Calculated properties

the aqueous conversion of [WO2(C2HO4)(C2O4)(H2O)]⁻ (distorted octahedral, singlet, ligand bound by 3 carboxyl O, protonated at carboxyl O) to [WO2(C2HO4)(C2O4)]⁻ (octahedral, singlet, ligand bound by 4 carboxyl O, protonated at carboxyl O) (balanced by liquid water; ligand, in any protonation state: oxalate) was studied in LC-ωPBE-D3(BJ)/SMD//B3LYP-D4 with no outer waters (remark: not checked against measurements), where its standard Gibbs energy change at 25 °C equals -14.6 kJ/mol.